We ran HSE06+D3(BJ) on Sr2H4SeS3 (Cm) and found that its calculated band gap is 4.16 eV.
When CsKBr2 (R-3m) (at 3 gigapascals) is calculated with HSE06, the calculated band gap is 5.84 eV.
When high-temperature Ru2Ge3 (at 6 gigapascals) is calculated with WC, the calculated band gap is 0.30 eV. Measurements on Ru2Ge3 (tetragonal (high-temperature), P-4c2) at ambient pressure find a band gap of 0.34 eV (high-temperature phase, from resistivity, resistivity vs temperature).
We ran BEEF-vdW on MoB2 (Pmmn) and found that its calculated band gap is 0.00 eV. As measured, MoB2 (hexagonal, P6/mmm) has a band gap of 0 eV (metallic, no gap).
We ran mBJ on MgHg3S4 (I-42m) and found that its calculated band gap is 1.55 eV.
When AlB2N3 (P3m1) (ε_[11-20] = +0.5%, uniaxial) is calculated with PBEsol, the calculated band gap is 2.81 eV.
We ran EV93 on In2Al2NP3 (Amm2) (lattice parameters set to In2Al2NAs3 values) and found that its calculated band gap is 0.00 eV.
When Rb2Sb2STe3 (P1) is calculated with PBEsol, the calculated band gap is 1.01 eV.
We ran HSE03 on Sc2LiCuO4 (R-3m) (1:1 superlattice) and found that its calculated band gap is 3.39 eV.
We ran LDA on SnGeSe4 (C2/m) ((100) biaxial strain, ε = +1.5%) and found that its calculated band gap is 0.00 eV.
We ran HSE06 on In5B2Sb7 (I-4m2) and found that its calculated band gap is 0.00 eV.
When Cs2RbInI4 (P2/m) is calculated with HSE06, the calculated band gap is 3.66 eV.
We ran evGW0@r2SCAN on BiN2F5 (Immm) ([010]–[100] shear strain: +2.4%) and found that its calculated band gap is 7.00 eV.
We ran optPBE-vdW on MgCd3SeTe3 (Pmm2) (uniaxially strained by +2% along [010], zero transverse strain) and found that its calculated band gap is 0.68 eV.
When Ta2NbN3 (Cm) is calculated with BEEF-vdW, the calculated band gap is 0.00 eV.
When Al3P2As (I-4m2) (biaxially strained by +3% in the (001) plane, cell otherwise fixed) is calculated with r2SCAN+D4, the calculated band gap is 1.77 eV.
We ran HSE12s on SrAlN (P4/nmm) and found that its calculated band gap is 0.00 eV.
When Ga4Al4P3As5 (Cm) (lattice parameters set to In4Al4P3As5 values) is calculated with HSE06, the calculated band gap is 1.51 eV.
When In3Ga2As5 (Imm2) (lattice parameters set to In3Ga2P5 values) is calculated with r2SCANh, the calculated band gap is 1.42 eV.
When SbAlO3 (Pm-3m) is calculated with evGW@r2SCAN, the calculated band gap is 1.68 eV.
We ran LAK on CdPbF6 (R-3) (+3% biaxial strain in the (0001) plane) and found that its calculated band gap is 3.11 eV.
We ran HSE06 on YV2Al4 (I4/mmm) and found that its calculated band gap is 0.00 eV.
When Y8Si5C (I-4) ((001) biaxial strain, ε = +2.4%) is calculated with HSEsol, the calculated band gap is 0.00 eV.
We ran r2SCAN+rVV10 on MgNb2Ni3 (P4/mmm) ((001) biaxial strain, ε = -0.8%) and found that its calculated band gap is 0.00 eV.